When CF3SO3H(g) dissociating to SO2(OH)(g) and CF3(g) (parent molecule: trifluoromethanesulfonic acid) is calculated with ωB97M-V//ωB97X-D3(BJ) (remark: not checked against measurements), the dissociation energy at 0 K is 2.94 eV.
We ran r2SCAN+rVV10 on the reaction Si-H + H2 → Si-H + H2 of one molecule with one Si-H bond in hydrogenated amorphous silicon carbon nitride (SiCN:H) with 39 at.% H (model composition Si36N22C28H54) (at one 1.46 Å bond picked for a low product, with the attacked Si bonded to 1 H and 3 N, and the leaving H to 1 Si, before the molecule comes) (remark: the glass is a bond-switching model) and found that its q_Bader(attacked Si) is 3.00 e and its atoms-in-molecules (AIM) net charge of the leaving hydrogen is -0.70 e.
We ran harmonic transition-state theory on rev-vdW-DF2 on the reaction CH2CH* + O* → CH2C* + OH* on Mo(111) (remark: this method missed its lab check on barriers) and found that its log10(kf/s⁻¹) at 200 °C, per site at unit coverages is 5.3, its log10(kf/s⁻¹) at 300 °C, per site at unit coverages is 6.7, its log10(kf/s⁻¹) at 400 °C, per site at unit coverages is 7.7 and its base-10 logarithm of the per-site reverse rate constant in s⁻¹ at 300 °C and unit coverages is 7.5.
When dimethylbis(methylcyclopentadienyl)hafnium adsorbed on amorphous HfO2 surface with an OH density of 6.7 nm⁻² (cell footprint 1.19 nm²) is calculated with optB88-vdW//r2SCAN+rVV10 (remark: not checked against measurements; crowded by its periodic images; one patch of a glass that a learned potential made), the adsorption energy for molecular (undissociated) adsorption, negative if favorable is -1.53 eV.
When atomic B adsorbed on Si-terminated C54-TiSi2(111) is calculated with RPBE//rev-vdW-DF2 (remark: the same calculation in rev-vdW-DF2 missed its lab check; the surface itself rearranges), the formation energy with BH3(g) and H2(g) as reference states is -0.47 eV.
When the reaction [I]* + HfCl4 → Cl* + [I]HfCl3 at a full inhibitor layer of iodoethane (bound by EtI → C2H4* + I* + ½ H2; 2.5 per nm²) on pristine Ru(0001) (cell footprint 1.57 nm²) is calculated with optB88-vdW//r2SCAN+rVV10 (remark: not checked against measurements), the E(separated products) − E(separated reactants) is 1.21 eV.
When a lithium atom occupying a carbon lattice site (Li_C) in 3C-SiC (charge state +3, off-site Li (interstitial–vacancy-like), free-carrier scattering neglected, defect concentration 1×10²⁰ cm⁻³) is calculated with PBEsol (partly with r2SCAN force constants) + T-matrix and Boltzmann transport (remark: the same calculation in r2SCAN missed its lab check on dopants that give free carriers; from a small supercell, whose images affect the defect strongly), the average defect scattering rate of 2 THz phonons from mass contrast alone is 0.0024 ns⁻¹, the average defect scattering rate of 3 THz phonons from mass contrast alone is 0.012 ns⁻¹, the average defect scattering rate of 4 THz phonons from mass contrast alone is 0.041 ns⁻¹, the average defect scattering rate of 6 THz phonons from mass contrast alone is 0.23 ns⁻¹, the average defect scattering rate of 8 THz phonons from mass contrast alone is 0.99 ns⁻¹ and the average defect scattering rate of 12 THz phonons from mass contrast alone is 1.2 ns⁻¹.
When an Al atom (in C4H10AlO4; bonded to O and C, and to 2 O of the surface) of the adsorbed product of the step O-AlMe(OiPr)* + O3 → O-AlMe(OCMe2-OOOH)* (earlier: AlMe2(OiPr) monomer binds at O-H and loses Me as CH4) on OH-terminated α-cristobalite SiO2(101) bearing 4.9 single Si–OH groups per square nanometer (adsorbate coverage of 0.61 per nm²) is calculated with r2SCAN+rVV10 (remark: the product may have lower forms), the Al–O bond length is 1.76 angstrom, the Al–C bond length is 1.94 angstrom, the shortest Al(adsorbate)–O(surface) bond length is 1.73 angstrom, the largest Al(adsorbate)–O(surface) bond distance is 1.96 angstrom and the vertical position with respect to the top non-H surface atom prior to adsorption is 0.9 angstrom.
When an O atom (bonded to 2 In and 1 Ga at 1.86 to 2.16 Å) in amorphous InGaZnO4 with a low mass density of 5.24 g cm⁻³ (pristine, quenched model 6) is calculated with HSE06 on r2SCAN geometries (remark: such values missed their lab check; a learned potential made the glass), the ¹⁷O quadrupolar coupling constant C_Q is 4.49 MHz.
We ran r2SCAN on indium at a substitutional site paired with an interstitial fluorine atom (In_Si–F_i) in Si (charge 0, C1 but nearly Cs symmetry, local vibrational mode: the only one, mainly a stretch of Si-F) and found that its ²⁸Si→³⁰Si isotope shift of the harmonic frequency for one Si atom 1.65 Å from the defect's F is -8.2 1/cm.
When single vanadium adatom on suspended monolayer ZrS2 (1T polytype) without defects is calculated with rev-vdW-DF2 on r2SCAN+rVV10 geometries (remark: the same calculation in r2SCAN+rVV10 missed its lab check; may not be converged), the E_ads at the most favorable site, referenced to the isolated atom, positive for binding is 4.24 eV and the energy at the top of the pass-through barrier, relative to the atom far from the sheet is -2.00 eV.
When N on O's site in amorphous In-Ga-Zn oxide (In:Ga:Zn = 1:1:2) (at an O site originally bonded to Zn at 1.92 Å, Zn at 1.95 Å, In at 2.11 Å, Fermi level at the conduction band minimum, against ½N2 and ½O2) is calculated with HISS (remark: a learned potential made the glass; not checked against measurements, and a related check on crystals missed; one site in one model; includes a lasting rearrangement of the glass), the defect formation energy E^f[X^q] for q = +1 is 5.37 eV.
We ran r2SCAN+rVV10 on layered hexagonal (held flat) Al0.75Sc0.25N with Gd on 12.5% of the cation sites (stress-free, one quasi-random Al30Sc12Gd6N48 cell) and found that its effective coordination number of Al is 4.3, its mean Al bond length is 1.979 angstrom, its effective coordination number of Gd is 4.8, its mean Gd bond length is 2.263 angstrom, its effective coordination number of Sc is 4.8 and its mean Sc bond length is 2.126 angstrom.
When N at a subsurface interstitial site of Al-terminated RuAl(100) (adsorbate density 9.8 N nm⁻² (7/cell), lowest-energy position of the weakest-bound atom for depths from 2.15 to 4.3 Å, remaining adsorbates on the surface) is calculated with rev-vdW-DF2, the h_N above the clean-surface top atomic plane is -2.67 angstrom, the shortest N–Al distance is 1.82 angstrom, the shortest N–Ru distance is 2.15 angstrom, the nearest-neighbor N–N distance between this atom and the rest of the layer is 4.34 angstrom and the atoms-in-molecules (AIM) charge of nitrogen is -1.69 e.
When the CsCl-type IrAl(110) / N-terminated rock-salt TiN(111) (7 atomic planes) / CsCl-type IrAl(110) junction (layers named in order from the bottom, domain matching 6:10:6 in surface cells, strain within 1.3%, close-packed rows offset in azimuth by 19° then 19° relative to the preceding layer) is calculated with r2SCAN (remark: this method missed its lab check; an idealized interface), the interfacial work of adhesion, TiN to upper IrAl is 1.91 J m-2.
When the aqueous cleavage of the Si-O bond of Si(CH3)2(CH2OC(O)(C(CH3)(=CH2)))-OCH3 by OH⁻ (associative attack at 1 molar etchant, with 3 more water molecules included explicitly) is calculated with ωB97M-V/SMD//B3LYP-D4 (remark: this method missed its lab check; the change with temperature is unreliable), the activation free energy at 80 °C (largest rise from the reactants or any earlier minimum) is 62.7 kJ/mol and the base-10 logarithm of the per-bond Eyring rate in s⁻¹ at 80 °C and an etchant concentration of 1 mol L⁻¹ is 3.6.
When a Zn atom (bonded to 5 O at 1.91 to 2.20 Å; 1.2 Å into the amorphous InGaZnO4 from the interface) in a stack of a-SiO2/a-InGaZnO4 stack (model 2) is calculated with HSE06 ΔSCF (remark: atoms' shifts narrowly missed their lab check; one small model of the interface), the core-level shift (CLS) of Zn 2p from its mean binding energy at interior sites of the amorphous InGaZnO4 is -0.22 eV.
When the reaction Si-O + HCl → Si-Cl + H-O of one molecule with one Si-O bond in phosphosilicate glass with one P to eight Si (modelled as Si32P4O74) (at one 1.62 Å bond picked as typical, with the attacked Si bonded to 4 O, and the leaving O to 2 Si at an angle of 141° to the bond) is calculated with transition-state theory on r2SCAN+rVV10 (remark: not checked against measurements; the glass is a bond-switching model; other bonds change too; may be several orders of magnitude too high; the highest of 2 saddles; rough, as the saddle's unstable mode wasn't resolved; no tunnelling or back reaction), the log10 of the first-order rate constant in s⁻¹ at 25 °C for a molecule adjacent to the bond is -12.2 and the decadic logarithm of the rate in s⁻¹, normalised per bond, with the dissolved molecules in equilibrium with 1 bar of gas at 25 °C is -22.2.
When the reactant complex of the gas-phase abstraction Mo(PhEt)2 + H → Mo(cyclo[C(CHCH3)CHCHCHCHCH])(PhEt) + H2 (doublet; PhEt: ethylbenzene) is calculated with PBE0-D3(BJ)//ωB97X-D3(BJ) (remark: not checked against measurements), the enthalpy relative to the separated reactants at 298 K is -2.0 kJ/mol.
When zinc blende GaN with Y on 16.7% of the cation sites (stress-free, one quasi-random Ga40Y8N48 cell) is calculated with r2SCAN (remark: not checked against measurements), the ΔE relative to wurtzite is 48.0 meV per formula unit.
We ran r2SCAN+rVV10 on cubic-phase TaN (100) surface, bare before adsorption, with 20.8 × 10¹⁴ O atoms/cm² adsorbed (simulation cell with a 0.77 nm² cross-section parallel to the surface) (remark: a rebuilt layer, which a real surface needn't reach; r2SCAN+rVV10's magnetism here may be an artefact; the slab may be too thin; the starting surface has a lower form) and found that its work function Φ is 4.33 eV and its Δφ vs. the unmodified surface is 1.20 eV.
When the reaction Nb-O + H2O → Nb-OH + H-O of one molecule with one Nb-O bond in Nb2O5 with an amorphous structure (single site chosen for a low-energy TS and product: bond length 1.86 Å, Nb under attack bound to 5 O, departing O bound to 2 Nb with a bond angle of 110°) is calculated with transition-state theory on r2SCAN+rVV10 (remark: not checked against measurements; a learned potential made the glass; other bonds change too; the attacked bond doesn't fully break; no tunnelling or back reaction), the log10 of the attempt frequency in s⁻¹ at 25 °C, including the zero-point energy factor is 14.5, the log10 of the attempt frequency in s⁻¹ at 400 °C, including the zero-point energy factor is 13.4 and the log10 of the attempt frequency in s⁻¹ at 900 °C, including the zero-point energy factor is 13.1.
We ran r2SCAN+rVV10//rev-vdW-DF2 on Ti(NH2)CpCl2 adsorbed on N/Ti-terminated TiN(100) (remark: the same calculation in rev-vdW-DF2 missed its lab check) and found that its formation energy referenced to solid Ti and gas-phase CH4, HCl, NH3 and H2 is -0.73 eV.
We ran PBEsol ΔSCF on HSE06 geometries on the mean line of the regular Si atoms inside the amorphous SiO2 in a stack of Si(001)–SiO2 interface model 4 (remark: one small model of the interface; includes this model's interface dipole) and found that its Si 2p BE (vs. Si VBM, calibrated to one measured line) is 103.45 eV.